DFT results

Si-H cleavage reaction between the F⁻ anion and silicon in aqueous media (cluster model: Si(SiH3)3-H), 1 M etchant, 2 more waters treated explicitly, associative channel; ωB97M-V/C-PCM//B3LYP-D4 (remark: this method missed its lab check; the change with temperature is unreliable); log10 of the per-bond transition state theory rate in s⁻¹ at 80 °C in 1 M etchant: -4.6
reaction of HCl with Sc(OH)F(H2O)–OSc(OH)2(H2O) (model compound for Sc2O3) that cleaves the Sc–O linkage in aqueous solution, extra explicit H2O: 3, etchant: 1 mol/L, preassociated, pathway: metal binds incoming ligand first; LC-ωPBE-D3(BJ)/SMD//B3LYP-D4 (remark: this method missed its lab check; the change with temperature is unreliable; the metal has fewer neighbors than in many solids, so may react far more easily than its film; the metal may hold too few waters; ωB97M-V's barriers on metals are below measured ones; forms with a further bridge, which can be much lower, were left out); log10 of the per-bond transition state theory rate in s⁻¹ at 80 °C with 1 M preformed etchant complex: 5.1
Ga(OH)F(H2O)-NHGa(OH)2(H2O) + H2O2(aq) Ga-N bond-cleavage step without O-O scission, on a cluster model of GaN, 1 M etchant, 3 more waters treated explicitly, bond from the metal to the incoming group forms first; PBE0-D3(BJ)/SMD//B3LYP-D4 (remark: this method missed its lab check; the change with temperature is unreliable; the metal has fewer neighbors than in many solids, so may react far more easily than its film; the metal may hold too few waters; ωB97M-V's barriers on metals are below measured ones; forms with a further bridge, which can be much lower, were left out); log10 of the per-bond transition state theory rate in s⁻¹ at 80 °C in 1 M etchant: 0.5
the aqueous cleavage of the Si-O bond of Si(OH)2F-OSiH3 (a cluster model of SiO2) by water, 4 further explicit waters, in pure water, associative path; ωB97M-V/C-PCM//B3LYP-D4 (remark: this method missed its lab check; the change with temperature is unreliable); log10 of the pseudo-first-order Eyring rate constant per bond in s⁻¹ at 80 °C in pure water: 1.8; log10 of the pseudo-first-order Eyring rate constant per bond in s⁻¹ at 160 °C in pure water: 1.8
wet-etch step in which water, helped by H2SO4, breaks the Si-O bond of Si(OH)3-OH in aqueous solution, associative route in 1 M pre-associated etchant with 3 extra explicit solvent waters; PBE0-D3(BJ)/SMD//B3LYP-D4 (remark: this method missed its lab check; the change with temperature is unreliable); log10 of the per-bond transition state theory rate in s⁻¹ at 80 °C with 1 M preformed etchant complex: 1.6; log10 of the per-bond transition state theory rate in s⁻¹ at 160 °C with 1 M preformed etchant complex: 1.9
aqueous HO2⁻ oxidation of Si-C in Si(OSiH3)(OH)2-CH3, a cluster model for low-k organosilicate glass, stepwise oxidation mechanism, 3 additional explicit waters, etchant concentration 1 mol/L; r2SCAN-D4/SMD//B3LYP-D4 (remark: this method missed its lab check; the change with temperature is unreliable); log10 of the per-bond transition state theory rate in s⁻¹ at 80 °C in 1 M etchant: 1.2
H3PO4 etching of the In-O bond of the In(OH)2(H2O)-OZn(OH)(H2O)2 cluster (model of an In, Ga, Zn or Sn oxide, e.g. IGZO or ITO) in water, 1 M etchant, 3 more waters treated explicitly, bond from the metal to the incoming group forms first; LC-ωPBE-D3(BJ)/SMD//B3LYP-D4 (remark: this method missed its lab check; the change with temperature is unreliable; the metal has fewer neighbors than in many solids, so may react far more easily than its film; the metal may hold too few waters; ωB97M-V's barriers on metals are below measured ones; forms with a further bridge, which can be much lower, were left out); log10 of the per-bond transition state theory rate in s⁻¹ at 80 °C in 1 M etchant: 8.1; log10 of the per-bond transition state theory rate in s⁻¹ at 160 °C in 1 M etchant: 9.0
breaking of the In-O bond in a cluster model of In2O3, In(OH)F(H2O)-OIn(OH)2(H2O), on reaction with HF2⁻ in the aqueous phase, 1 M etchant, 3 more waters treated explicitly, bond from the metal to the incoming group forms first; ωB97M-V/SMD//B3LYP-D4 (remark: this method missed its lab check; the change with temperature is unreliable; the metal has fewer neighbors than in many solids, so may react far more easily than its film; the metal may hold too few waters; ωB97M-V's barriers on metals are below measured ones; forms with a further bridge, which can be much lower, were left out); log10 of the per-bond transition state theory rate in s⁻¹ at 80 °C in 1 M etchant: 6.7